Task: estimate the DFT-PBEsol result for δ-Al3Ni2 (P-3m1).
Answer: density of states within about 0.2 eV of the Fermi level 0.263 states/eV per atom

Q: What does DD-RSH-CAM give for β-Zn₂V₂O₇ (C2/m, #12) (+5.4% [010]/[100] shear strain)?
A: The theoretical smallest direct gap is 5.571 eV.